zinc-blende BN, H–H defect pair (H_i–H_i), charge +1, spin 1/2, about C3v symmetry, nucleus: B with 4 N at 1.51 to 1.61 Å and 1 H at 1.57 Å, 1.57 Å from the atom with the most spin, mean of 3 alike
functional: PBEsol on HSE06 geometries
remark: this charge is never the stable one
isotropic ¹¹B hyperfine coupling constant: 32.6 MHz
¹¹B anisotropic hyperfine constant b (A∥ = a + 2b): 1.38 MHz
¹¹B nuclear quadrupole coupling eQV_zz/h: -0.67 MHz
atomic spin population (Voronoi partitioning): 0.012 electrons